Computed values

Q: What does r2SCAN with semicore states give for an O atom (bonded to 4 In at 2.07 to 2.28 Å) in In-Ga-O in the amorphous phase (In:Ga at. ratio 2:1) (defect-free, melt-quenched sample 2) (remark: such values missed their lab check; a learned potential made the glass)?
A: The NQCC C_Q for ¹⁷O is -1.77 MHz.